DFT results

formula  system  method  remark  z_max(molecules) − z_max(uncoated surface), excluding H atoms [Å]
bare tetragonal SrTiO3(001), SrO-ended  ordered monolayer of the amine C12H27N (R-NH2 → RNH2*, R = dodecyl), 4.95 molecules per nm², 3 per cell  rev-vdW-DF2  this kind of calculation missed its lab check  15.2